Computed values

| Formula | Space group | Theory | Energy released on reaction with solid S (RPA) [eV per S atom] |
|---|---|---|---|
| HfMoP | P-62m | the RPA on a reaction (on r2SCAN's orbitals) | 1.82 |
| B19 MoPt | - | the RPA on a reaction (on r2SCAN's orbitals) | 1.25 |